Simulation summary

- freestanding (111)-oriented Hf0.5Zr0.5O2 thin film 10 cation layers thick, cut from the ferroelectric orthorhombic Pca2_1 phase, adsorbed OH⁻/H⁺ pairs at 1 per 45 Å² (anion on the positive face, cation on the negative), alternately stacked Hf and Zr planes, polar direction parallel to c: r2SCAN+rVV10 (remark: not checked against measurements; sensitive to the arrangement of H) vacuum level difference between the polar faces (positive minus negative) 0.94 eV, change in ionization potential relative to the bare film (from the bulk VBM, averaged over both surfaces) -0.61 eV
- a free-standing (111) film of 3 cation layers cut from polar orthorhombic (Pca21) HfO2, polar axis c, with 4 × (O replaced by 2 F) on each face per 45 Å² cell: HSE06 on r2SCAN+rVV10 geometries (remark: not checked against measurements; it may have no barrier to the lower form; only metastable) vacuum level difference between the polar faces (positive minus negative) -0.70 eV, change in ionization potential relative to the bare film (from the bulk VBM, averaged over both surfaces) 2.46 eV
- freestanding (111)-oriented ZrO2 thin film 5 cation layers thick, cut from the ferroelectric orthorhombic Pca2_1 phase, polar axis ∥ c, double-sided H2O adsorption at 4 per 46 Å² per face: r2SCAN on r2SCAN+rVV10 geometries (remark: not checked against measurements; some molecules are loosely bound and turn easily; sensitive to the arrangement of H) vacuum level difference between the polar faces (positive minus negative) -1.24 eV